First-principles data

formula & system & functional & remark & zinc-67 quadrupolar coupling C_Q [MHz] & electric field gradient asymmetry parameter \\
\hline
low-density a-InGaZnO$_{4}$ (ρ = 5.24 g/cm³) & Zn atom (bonded to 3 O; to 4 O without the defect; 2.72 Å from the defect) at interstitial H (charge -1; as H on metal; nearest metals Zn at 1.8 Å, In at 1.9 Å, Zn at 2.7 Å, Ga at 2.7 Å and In at 2.8 Å) & r2SCAN & such values missed their lab check; a learned potential made the glass; usually not the lowest form at this charge; includes a lasting rearrangement of the glass & 52.2 & 0.11 \\